DFT results

[DFT-r2SCAN] aluminum oxide [Pm]: ρ_calc = 3.42 g cm⁻³, energy above the convex hull of competing phases = 70 meV/atom, E_coh per atom = 6.38 eV per atom; vs experiment: Al2O3 (hexagonal-rhombohedral, R-3c): density 3.99 g/cm³ (ceramic); Al2O3 (phase not stated): cohesive energy 3076 kJ/mol (298 K, enthalpy of atomisation at 298.15 K)